First-principles data

Compound  System  Theory  Remark  Result
the reaction cyclo[C(CH(CH3)2)CHCHC(CH3)(O)CHCH]* + O* → cyclo[C(C(CH3)2)CHCHC(CH3)(O)CHCH]* + OH* on Ru(10-11)  -  harmonic transition-state theory on optB88-vdW//rev-vdW-DF2  the same calculation in rev-vdW-DF2 missed its lab check on barriers; a lower path, on which other bonds change too, may exist; only an estimate, as no saddle converged  log10 of the forward rate coefficient in s⁻¹ per surface site at 200 °C, for unit coverages of the reactants -2.5; log10 of the forward rate coefficient in s⁻¹ per surface site at 300 °C, for unit coverages of the reactants 0.2; log10 of the forward rate coefficient in s⁻¹ per surface site at 400 °C, for unit coverages of the reactants 2.1; log10 of the site-normalized backward rate constant in s⁻¹ at unit coverages, 300 °C 2.0
loss of one H atom from adsorbed CH3OH to the Mo(110) surface, leaving CH3O* and H*, at a chlorine precoverage of 5.3 atoms per nm²  lateral cell area: 1.12 nm²  harmonic transition-state theory on rev-vdW-DF2  this method missed its lab check on clean surfaces' barriers; the layer rearranges into a higher form than its reference, and a lower one may exist  decadic logarithm of the forward rate coefficient in s⁻¹ at 200 °C 9.8; decadic logarithm of the forward rate coefficient in s⁻¹ at 300 °C 10.4; decadic logarithm of the forward rate coefficient in s⁻¹ at 400 °C 10.8; log10 of the site-normalized backward rate constant in s⁻¹ at unit coverages, 300 °C -0.2
the reaction (Cp)* → CHCHCHCHCH* on Ir(100)  -  harmonic transition-state theory on RPBE//rev-vdW-DF2  -  decadic logarithm of the forward rate coefficient in s⁻¹ at 200 °C 2.6; decadic logarithm of the forward rate coefficient in s⁻¹ at 300 °C 4.4; decadic logarithm of the forward rate coefficient in s⁻¹ at 400 °C 5.6; log10(k_−1/s⁻¹), reverse step, T = 300 °C 7.6
(CH3)2NNH2* → N(CH3)2* + NH2* on Rh(111) precovered with 6.0 Cl atoms/nm²  lateral cell area: 1.01 nm²  harmonic transition-state theory on optB88-vdW//rev-vdW-DF2  the same calculation in rev-vdW-DF2 missed its lab check on clean surfaces' barriers; the layer rearranges into a higher form than its reference, and a lower one may exist; may be too fast, as any rise to the separated fragments isn't counted  decadic logarithm of the forward rate coefficient in s⁻¹ at 200 °C 7.3; decadic logarithm of the forward rate coefficient in s⁻¹ at 300 °C 8.5; decadic logarithm of the forward rate coefficient in s⁻¹ at 400 °C 9.4